1. second transition state in the aqueous cleavage of the Ge-O bond of Ge(OH)3-OSiH3 (a cluster model of SiGe's oxide) by two HF, 3 further explicit waters, etchant at 1 mol/L, its parts already together, associative path; at this point: 2 H transfers: B3LYP-D4/C-PCM Ge-O distance (bond to the leaving group) 1.807 Å, magnitude of the imaginary frequency 320 cm-1
2. first transition state in the aqueous cleavage of the Ge-O bond of Ge(OH)3-OH by HF2⁻, 3 further explicit waters, etchant at 1 mol/L, associative path; at this point: Ge-F forms: B3LYP-D4/C-PCM Ge-O distance (bond to the leaving group) 1.780 Å, magnitude of the imaginary frequency 93 cm-1, Ge-F distance (forming bond) 2.398 Å, angle between the forming bond and the bond to the leaving group 80 degrees